DFT results

Formula; System; Functional; Remark; Result
MgO; carbon incorporated on the oxygen sublattice (CO), charge +3, spin 1/2, about Cs symmetry, nucleus: O with 1 C at 1.43 Å and 5 Mg at 2.11 to 2.41 Å, 1.43 Å from the atom with the most spin, mean of 2 alike; PBEsol on HSE06 geometries; this charge is never the stable one; "¹⁷O A_iso -6.27 MHz; ¹⁷O anisotropic hfi parameter (A∥ − a)/2 -17.7 MHz; ¹⁷O quadrupolar coupling constant C_Q -7.75 MHz; local spin population from Voronoi analysis 0.104 electrons"
amorphous SiO₂ (low density); one CO2 molecule; transition-state theory on rev-vdW-DF2 on r²SCAN+rVV10 geometries; "not checked against measurements; the glass is a bond-switching model; may hold only below about 10^4 Pa; uncertain by an order of magnitude or more; a real film may be far more permeable; in some cells what the saddle joins is unconfirmed, or a lower path may be missing, or the top is approximate, as no saddle converged, or one of the path's saddles is unconfirmed, so the barrier may be too low"; base-10 logarithm of the dilute-gas permeability P in mol/(m s Pa) at 25 °C, median across 5 cells -13.0